When TlCd(NO2)3 (space group Cm) is calculated with G0W0 with spin-orbit coupling, the computed energy gap is 5.19 eV.